First-principles data

With DFT-r2SCAN, we obtain for magnesium hafnium nitride (MgHf₄N₅) (I4/m) a modulus of elasticity in shear of 182 GPa and a Young's modulus of 443 GPa. Calculations on Bi₆O₁₂Te(11-20) surface (R-3) with DFT-r2SCAN yield an IP of 5.26 eV. With DFT-r2SCAN, we obtain for the (111) facet of strontium aluminum oxide (Sr₃Al₂O₆) (C2/c) a surface energy of 0.94 J/m^2. Calculations on cinnabar-type HgTe with HSE06 with spin-orbit coupling yield a conduction-band-edge spin splitting calculated with HSE06 of 0.000 meV, a HSE06 linear spin-splitting constant α_CBM of 0.27 eV Å, a Rashba-like share of the spin pattern at the bottom of the conduction band (HSE06 hybrid functional) of 0.00 %, a HSE06 single-axis weight of the spin polarisation at the bottom of the conduction band of 90 %, an overall weight of one spin axis in the CB-edge spin texture with the HSE06 hybrid functional of 89 % and a valley splitting at the valence band maximum (HSE06) of 0.000 meV.